crystal  space group  system  theory  remark  formation enthalpy [eV per atom]
Mo3IrPtAl3  P3  P3 order with 58% unlike pairs  mBEEF  doubtful: it includes the strain energy of another functional's geometry  -0.3
SbAl2B2As5  R3m  -  PET-OMat-S (machine-learned potential)  -  0.1
Sb4S3  R-3m  -  r²SCAN  doubtful: it includes the strain energy of another functional's geometry  -0.1
Ta2Ag  Fmmm  -  PBEsol  -  0.1